Calculated properties

* talc (Mg3Si4O10(OH)2) in P-1: r²SCAN+rVV10 nearest neighbours (H–O) 0.96 Å, nearest neighbours (Si–O) 1.62 Å, nearest neighbours (Mg–O) 2.05 Å